When a sheet of In₅SbSe₉ is calculated with PBEsol (remark: doubtful), the me* is 0.27 m_0.